## Sc4Ag2MgCu [Amm2], SL with (m, n) = (1, 1)
AM05 results
remark: doubtful: it includes the strain energy of another functional's geometry
ΔE_f: -0.17 eV atom⁻¹

## Ba2Mg2BiSbH2 [P21/m], 2 + 2 superlattice
SOGGA results
ΔE_f: -0.69 eV atom⁻¹

## ZrHfSi2 [Pmn21]
LAK results
remark: doubtful: it includes the strain energy of another functional's geometry
ΔE_f: -0.84 eV atom⁻¹

## MgMnSe2 [P4/mmm], SL with (m, n) = (1, 1)
AM05 results
remark: not the ground state
ΔE_f: -0.70 eV atom⁻¹